Calculated properties

Formula; Space group; Case; Functional; Adsorption energy ΔE_F calculated with HSE06+D4 [eV]
CaAl2O4; P21/m; (010) surface; the study of adsorption in HSE06+D4 (starting from r²SCAN's structures); 1.279